crystal; case; theory; remark; result
aqueous cleavage of the As-O bond of As(OH)2-OAs(OH)2 (a cluster model of the native oxide of a III-V compound of As) by HF; explicit solvation by 3 extra waters, 1 molar etchant, direct channel, not via an adduct; r2SCAN-D4/SMD//B3LYP-D4; this method missed its lab check; "Gibbs free energy of association of the separated reactants into the reactant complex at 25 °C 14.5 kJ/mol; G_rel of the TS (As–F formation + As–O scission + 4 H transfers, 25 °C, zero at isolated reactants) 59.7 kJ/mol; G(product complex) − G(separated reactants) at 25 °C 6.4 kJ/mol"
the aqueous oxidation of the Si-H bond of SiH2(SiH3)-H (a cluster model of silicon) by peracetic acid; 3 further explicit waters, etchant at 1 mol/L, multistep oxidation; ωB97M-V/C-PCM//B3LYP-D4; this method missed its lab check; "Gibbs free energy of association of the separated reactants into the reactant complex at 25 °C 34.3 kJ/mol; relative Gibbs energy of TS1 (Si-O formation, 25 °C, separated reactants taken as zero) 142.1 kJ/mol; free energy of the adduct intermediate relative to the isolated reactants at 25 °C 117.0 kJ/mol; Gibbs free energy of TS2 (H–O formation, Si–H and O–O cleavage, H transfer) relative to the separated reactants at 25 °C 153.9 kJ/mol; G(product complex) − G(separated reactants) at 25 °C -387.1 kJ/mol"
cleavage of the Si–O bond in Si(OSiH3)(CH3)2-OSiH3, a molecular model of low-k organosilicate glass, by the HF2⁻ ion in water; 3 additional explicit water molecules, 1 M etchant, associative mechanism; ωB97M-V/C-PCM//B3LYP-D4; this method missed its lab check; "Gibbs free energy of association of the separated reactants into the reactant complex at 25 °C 37.5 kJ/mol; relative Gibbs energy of TS1 (Si-F formation, 25 °C, separated reactants taken as zero) 85.8 kJ/mol; free energy of the adduct intermediate relative to the isolated reactants at 25 °C 59.7 kJ/mol; Gibbs free energy ΔG at 25 °C of the second transition state, in which the Si–O bond breaks and H is transferred, referenced to infinitely separated reactants 75.8 kJ/mol; G(product complex) − G(separated reactants) at 25 °C 44.9 kJ/mol"
aqueous cleavage of the Si-H bond of Si(OSiH3)3-H (a cluster model of silicon's native oxide) by water (helped by NH3); 3 additional explicit water molecules, 1 M etchant, associative mechanism; ωB97M-V/C-PCM//B3LYP-D4; this method missed its lab check; "Gibbs free energy of association of the separated reactants into the reactant complex at 25 °C 46.2 kJ/mol; ΔG‡(TS1) vs. separated reactants (Si–O formation + H transfer, 25 °C) 63.2 kJ/mol; free energy of the adduct intermediate relative to the isolated reactants at 25 °C 44.2 kJ/mol; Gibbs free energy of TS2 (Si–H bond cleavage with H transfer) relative to the separated reactants at 25 °C 86.9 kJ/mol; G(product complex) − G(separated reactants) at 25 °C -57.5 kJ/mol"
Ge–Si bond oxidation in Ge(SiH3)3-SiH3 (SiGe model cluster) by aqueous HO2⁻; 3 additional explicit water molecules, 1 M etchant, stepwise oxidation; ωB97M-V/SMD//B3LYP-D4; this method missed its lab check; "Gibbs free energy of association of the separated reactants into the reactant complex at 25 °C 23.2 kJ/mol; Gibbs free energy of the first intermediate (bond intact) relative to the separated reactants at 25 °C 2.1 kJ/mol; Gibbs energy of the second reaction intermediate referenced to the infinitely separated reactants (after bond scission, with no group in its place, 25 °C) -4.3 kJ/mol; Gibbs energy of the third transition state relative to the separated reactants (Ge-O forms and O-O breaks, 25 °C) 28.9 kJ/mol; G(product complex) − G(separated reactants) at 25 °C -397.6 kJ/mol"
cleavage of the Ge–Ge bond in Ge(OH)3-GeH3 (Ge cluster model) by F⁻ in aqueous solution; 3 additional explicit water molecules, 1 M etchant, associative mechanism; LC-ωPBE-D3(BJ)/SMD//B3LYP-D4; this method missed its lab check; "Gibbs free energy of association of the separated reactants into the reactant complex at 25 °C 32.2 kJ/mol; free-energy difference at 25 °C (first intermediate, an adduct, minus separated reactants) 45.9 kJ/mol; Gibbs energy change from the separated reactants to transition state 2 (Ge–Ge bond scission) at 25 °C 146.9 kJ/mol; Gibbs energy of the 2nd intermediate with respect to the infinitely separated reactants at 25 °C (bond ruptured, new group attached to the centre) 138.8 kJ/mol; ΔG‡ for H transfer via TS3 measured from the separated reactants at 25 °C 144.7 kJ/mol; G(product complex) − G(separated reactants) at 25 °C 21.9 kJ/mol"
Ge–Si bond oxidation in Ge(GeH3)2(OH)-SiH3 (SiGe model cluster) by aqueous HO2⁻; 3 additional explicit water molecules, 1 M etchant, stepwise oxidation; r2SCAN-D4/SMD//B3LYP-D4; this method missed its lab check; "Gibbs free energy of association of the separated reactants into the reactant complex at 25 °C 0.9 kJ/mol; relative Gibbs energy of TS1 (Si-O formation, 25 °C, separated reactants taken as zero) 23.3 kJ/mol; Gibbs free energy of the first intermediate (bond intact) relative to the separated reactants at 25 °C 3.3 kJ/mol; Gibbs energy of the second reaction intermediate referenced to the infinitely separated reactants (after bond scission, with no group in its place, 25 °C) 0.3 kJ/mol; Gibbs energy of the third transition state relative to the separated reactants (Ge-O forms and O-O breaks, 25 °C) 9.6 kJ/mol; G(product complex) − G(separated reactants) at 25 °C -441.5 kJ/mol"
Si-O bond-breaking step in PSG wet etching by aqueous H3PO4 (cluster model Si(OH)3-OPO(OH)2); 3 additional explicit water molecules, 1 M etchant, associative mechanism; ωB97M-V/SMD//B3LYP-D4; this method missed its lab check; "Gibbs free energy of association of the separated reactants into the reactant complex at 25 °C -2.3 kJ/mol; relative Gibbs energy of TS1 (Si-O formation, 25 °C, separated reactants taken as zero) 18.6 kJ/mol; free energy of the adduct intermediate relative to the isolated reactants at 25 °C 16.8 kJ/mol; ΔG‡(TS2) with respect to the separated reactants for Si–O bond scission at 25 °C 24.9 kJ/mol; G(product complex) − G(separated reactants) at 25 °C 3.0 kJ/mol"
the aqueous cleavage of the Al-O bond of [C2H8AlO8]⁺ (SMILES O=C1[O][Al+:1](<-[OH2])(<-[OH2])(<-[OH2])(<-[OH2:2])[O]C1=O, between its mapped atoms) by water; 3 further explicit waters, in pure water, water exchange; PBE0-D3(BJ)/SMD//B3LYP-D4; this method missed its lab check; "Gibbs free energy of association of the separated reactants into the reactant complex at 25 °C -23.6 kJ/mol; activation free energy ΔG‡ for breaking the Al-O bond at 25 °C (referenced to infinitely separated reactants) 8.7 kJ/mol; G(product complex) − G(separated reactants) at 25 °C -27.5 kJ/mol"
aqueous cleavage of the Zn-O bond of Zn(OH)(H2O)2-OGa(OH)2(H2O) (a cluster model of an oxide of In, Ga, Zn or Sn, such as IGZO or ITO) by water; model with 3 extra explicit waters, bond hydrolysis in pure water; ωB97M-V/C-PCM//B3LYP-D4; "this method missed its lab check; includes the metal's uptake of water; the metal may hold too few waters; forms with a further bridge, which can be much lower, were left out"; "Gibbs free energy of association of the separated reactants into the reactant complex at 25 °C -9.7 kJ/mol; activation free energy ΔG‡ for breaking the Zn-O bond at 25 °C (referenced to infinitely separated reactants) 28.6 kJ/mol; G(product complex) − G(separated reactants) at 25 °C 3.3 kJ/mol"
Si–O bond cleavage in Si(OH)F2-OSiH3 (a cluster model of SiO2) by F⁻ in aqueous solution; 1 further explicit water, etchant at 1 mol/L, associative path; r2SCAN-D4/SMD//B3LYP-D4; "this method missed its lab check; with so few waters the separated reactants lie too high, so the etchant seems too reactive"; "Gibbs free energy of association of the separated reactants into the reactant complex at 25 °C -29.5 kJ/mol; relative Gibbs energy of TS1 (Si-F formation, 25 °C, separated reactants taken as zero) -13.8 kJ/mol; free energy of the adduct intermediate relative to the isolated reactants at 25 °C -58.1 kJ/mol; Gibbs free energy ΔG at 25 °C of the second transition state, in which the Si–O bond breaks and H is transferred, referenced to infinitely separated reactants 13.7 kJ/mol; G(product complex) − G(separated reactants) at 25 °C -50.5 kJ/mol"
aqueous cleavage of the Si-N bond of Si(OPO(OH)2)(OH)2-NHSiH3 (a cluster model of nitride in phosphoric acid) by H3PO4; 3 additional explicit water molecules, 1 M etchant, associative mechanism; ωB97M-V/SMD//B3LYP-D4; this method missed its lab check; "Gibbs free energy of association of the separated reactants into the reactant complex at 25 °C 0.5 kJ/mol; Gibbs free energy of the first transition state (Si-O bond formation and 2 H transfers) relative to the separated reactants at 25 °C 7.7 kJ/mol; free energy of the adduct intermediate relative to the isolated reactants at 25 °C -31.3 kJ/mol; ΔG‡(TS2) with respect to the separated reactants for Si–N bond scission at 25 °C 1.7 kJ/mol; G(product complex) − G(separated reactants) at 25 °C -70.1 kJ/mol"
breaking of the Si-N bond of the SiN_x model cluster Si(NH2)2F-NH2 by the HF/H3O⁺ pair in water; 3 additional explicit water molecules, 1 M preassociated etchant, associative pathway; ωB97M-V/C-PCM//B3LYP-D4; this method missed its lab check; "Gibbs free energy of association of the separated reactants into the reactant complex at 25 °C -25.9 kJ/mol; Gibbs free energy of the first transition state (Si-F bond formation and 3 H transfers) relative to the separated reactants at 25 °C -13.5 kJ/mol; free-energy difference at 25 °C (first intermediate, an adduct, minus separated reactants) -121.2 kJ/mol; Gibbs energy ΔG of the 2nd intermediate (addition complex) relative to the infinitely separated reactants at 25 °C -120.1 kJ/mol; Gibbs energy at 25 °C of the second transition state, where the silicon–oxygen bond forms, referenced to infinitely separated reactants -91.6 kJ/mol; Gibbs free energy of the third intermediate (adduct) relative to the separated reactants at 25 °C -119.5 kJ/mol"
the aqueous cleavage of the Si-O bond of Si(OH)3-OSiH3 (a cluster model of SiO2) by H3PO4 with H3O⁺; 3 further explicit waters, etchant at 1 mol/L, its parts already together, associative path; LC-ωPBE-D3(BJ)/SMD//B3LYP-D4; this method missed its lab check; "Gibbs free energy of association of the separated reactants into the reactant complex at 25 °C 11.2 kJ/mol; Gibbs free energy of the first transition state (Si-O bond formation and 2 H transfers) relative to the separated reactants at 25 °C 59.3 kJ/mol; free-energy difference at 25 °C (first intermediate, an adduct, minus separated reactants) 43.4 kJ/mol; free energy of the hydrogen-transfer transition state TS2 with respect to the isolated reactants at 25 °C 63.8 kJ/mol; Gibbs energy ΔG of the 2nd intermediate (addition complex) relative to the infinitely separated reactants at 25 °C 56.1 kJ/mol; G(TS3, Si-O breaking + H transfer) − G(separated reactants) at 25 °C 61.5 kJ/mol"
the aqueous cleavage of the Si-N bond of SiH(NH2)2-NHSiH3 (a cluster model of hydrogen-rich nitride or polysilazane) by H3PO4; 3 further explicit waters, etchant at 1 mol/L, associative path; ωB97M-V/SMD//B3LYP-D4; this method missed its lab check; "Gibbs free energy of association of the separated reactants into the reactant complex at 25 °C 0.1 kJ/mol; relative Gibbs energy of TS1 (Si-O formation, 25 °C, separated reactants taken as zero) 4.2 kJ/mol; free-energy difference at 25 °C (first intermediate, an adduct, minus separated reactants) -31.9 kJ/mol; TS2 free energy vs. free reactants (2 H transfers, 25 °C) -14.0 kJ/mol; Gibbs energy ΔG of the 2nd intermediate (addition complex) relative to the infinitely separated reactants at 25 °C -65.7 kJ/mol; ΔG(25 °C) for separated reactants → TS3 (H transfer accompanying Si–O formation) -41.3 kJ/mol"
NH3-promoted aqueous-phase hydrolysis of the Sn-O linkage in the Sn(OH)3-OSn(OH)3 cluster representing SnO2; hydrolysis reaction, 3 additional explicit waters, etchant concentration 1 mol/L; r2SCAN-D4/SMD//B3LYP-D4; "this method missed its lab check; includes the metal's uptake of water; the metal may hold too few waters; forms with a further bridge, which can be much lower, were left out"; "Gibbs free energy of association of the separated reactants into the reactant complex at 25 °C -111.2 kJ/mol; activation free energy ΔG‡ for breaking the Sn-O bond at 25 °C (referenced to infinitely separated reactants) -76.2 kJ/mol; G(product complex) − G(separated reactants) at 25 °C -78.7 kJ/mol"